Calculated properties

We ran DFT (PBEsol) on Nb2AlLuO8 (space group Cm) (remark: without LO-TO splitting) and found that its top optical phonon is 899 cm⁻¹.

We ran PBEsol+U on ZnMg2Te3 (space group P63/mcm) and found that its volume is 27 Å³ per atom.

When Al5Ag2 (space group C2/m) is calculated with hybrid DFT (HSE06), the energy of formation is 0.0 eV per atom.

When CdMgSeTe (space group R3m) is calculated with DFT (r2SCAN), the lowest optical phonon at the zone centre (negative if imaginary) is 41.63 cm⁻¹, the mean lattice thermal conductivity at 300 K is 7.480 W/(m K), the lattice thermal conductivity across the c axis at 300 K is 8.042 W/(m K) and the mean lattice thermal conductivity at 300 K with a single isotope of each element is 7.718 W/(m K).

We ran hybrid DFT (HSE06) on ScZrCoZn (space group P4mm) and found that its elastic constant C13 is 66.98 GPa, its elastic constant C33 is 151.0 GPa, its elastic constant C44 is 79.40 GPa, its largest spin moment on one atom is 1.785 μB, its Poisson's ratio (Hill average) is 0.228 and its longitudinal speed of sound in a polycrystal is 5.487 km/s.

We ran DFT (PBEsol) on GaCd2AgSe4 (space group I-42m) and found that its elastic constant C33 is 66.99 GPa, its elastic constant C44 is 23.41 GPa, its highest zone-centre vibration of the computed cell is 233.6 cm⁻¹, its Poisson's ratio (Hill average) is 0.362, its longitudinal speed of sound in a polycrystal is 3.709 km/s and its transverse speed of sound in a polycrystal is 1.725 km/s.

We ran DFT (r2SCAN) on ZnPtScMg (space group F-43m) and found that its density is 8.078 g/cm³, its mean distance to the nearest neighbour is 2.803 Å, its lattice constant a is 6.472 Å and its mean distance from the Zn site to its 8 nearest neighbours is 2.803 Å.

We ran MACE-MPA-0 (machine-learned potential) on CuRbCs4O2S (space group P4/mmm) (remark: without LO-TO splitting) and found that its top optical phonon is 607 cm⁻¹.

We ran PET-OMAD-S (machine-learned potential) on Al5As3Sb2 (space group R3m) (remark: without LO-TO splitting) and found that its top optical phonon is 358 cm⁻¹.

When Ni2PtSc (space group P4/mmm) (10 GPa) is calculated with hybrid DFT (HSE06), the lowest optical phonon at the zone centre (negative if imaginary) is 172.5 cm⁻¹.

We ran DFT (r2SCAN) on LiCu2SbS4 (space group I-42m) and found that its hole mass (harmonic mean over directions) is 0.357 m_e, its highest zone-centre vibration of the computed cell is 387.0 cm⁻¹ and its energy of mixing from Cu3SbS4 and Li3SbS4 in the I-42m structure is 2.313 meV/atom.

We ran DFT (PBEsol) on AlScIn2N4 (space group C2/m) and found that its static permittivity is 41.

When LiAuCa (space group Imm2) (4.5 GPa) is calculated with DFT (r2SCAN), the volume is 20 Å³ per atom.

We ran DFT (PBEsol) on FeBa2O2F2 (space group I4/mmm) and found that its theoretical band gap is 0.0 eV.

We ran HISS+SOC on CaB2ZrO6 (space group R-3c) and found that its theoretical band gap is 7.4 eV.

We ran hybrid DFT (HSE06) on ZrHfBa2O6 (space group Fm-3m) and found that its theoretical band gap is 4.9 eV.

When Nb2KRbO6 (space group I4mm) is calculated with MACE-MPA-0 (machine-learned potential), the highest zone-centre vibration of the computed cell is 842.7 cm⁻¹.

When SrBaSb2O4Cl2 (space group Amm2) is calculated with hybrid DFT (HSE06), the energy of formation is -2.2 eV per atom.

We ran hybrid DFT (HSE06) on AlLaTe2 (space group Pm) and found that its shortest distance from Al to its first shell of neighbours is 2.680 Å and its longest distance from Al to its first shell of neighbours is 2.828 Å.

When Pb2AcNaSe2S2 (space group Imm2) is calculated with DFT (r2SCAN), the hole mass (harmonic mean over directions) is 0.170 m_e, the highest zone-centre vibration of the computed cell is 214.3 cm⁻¹ and the energy of mixing from NaAcPb2S4 and NaAcPb2Se4 in the I4/mmm structure is 6.887 meV/atom.

We ran DFT (r2SCAN) on Al2Te4Se (space group I4/m) and found that its density is 4.830 g/cm³, its mean distance to the nearest neighbour is 2.682 Å, its lattice constant a is 7.983 Å, its lattice constant c is 6.942 Å, its mean distance from Se to its 3 nearest neighbours is 2.873 Å and its mean distance from Te to its 3 nearest neighbours is 2.725 Å.

We ran DFT (PBEsol) on Ba2SrIn2As2P2 (space group Cm) and found that its transverse speed of sound in a polycrystal is 2.067 km/s and its elastic Debye temperature is 225.3 K.

We ran DFT-LDA on Ag3Co3SeS5 (space group Cm) (remark: doubtful: it includes the strain energy of another functional's geometry) and found that its energy of mixing from AgCoS2 and AgCoSe2 in the R-3m structure is 5.588 meV/atom.

When ZnCdMg2Se4 (space group I-42m) is calculated with DFT (r2SCAN), the density is 4.340 g/cm³, the mean distance to the nearest neighbour is 2.515 Å, the lattice constant a is 5.942 Å, the lattice constant c is 11.76 Å and the mean distance from the Se site to its 4 nearest neighbours is 2.565 Å.